Computed values

* Al2PSb (#26), +2.4% [001] uniaxial strain: r2SCAN+D3(BJ)-ATM (remark: doubtful) εs 10.9
* MgPb2SnTe4 (#12): DFT-PBEsol (remark: doubtful) εs 100.9
* BrF2K (#194), fixed RbBrF2 cell: DFT-r2SCAN εs 6.6
* Cd5MgSSe5 (R3): DFT-PBEsol (remark: doubtful) εs 9.9
* Ca2Al3GaTe8 (Pm): DFT-r2SCAN εs 13.8
* AlCa2GaO5 (#8): DFT-PBEsol εs 11.9
* Cl5Cs2GeI (#107), biaxial ε∥ = -0.75%, (110) plane: DFT-PBEsol (remark: doubtful) εs 7.6
* F2SeTeY2 (#12), biaxial ε∥ = +1%, (010) plane: DFT-r2SCAN (remark: doubtful) εs 18.9
* AsCs2H4P (#44): r2SCAN+D3(BJ) εs 8.5
* BiInF6 (R-3): DFT-PBEsol εs 7.9
* RbSeTl (#160), fixed RbTlS cell: DFT-r2SCAN εs 9.0
* InO12Sc6Y (#148): DFT-PBEsol εs 16.3
* CaBaTi2O6 (Amm2): DFT-PBEsol εs 41.0
* AgAlSe4Si (#82), -2% [001] uniaxial strain: DFT-r2SCAN εs 8.6
* BaCa3Te4 (#123): DFT-PBEsol εs 14.7
* GeSiC2 (P-4m2), at 4 GPa: DFT-PBEsol εs 10.6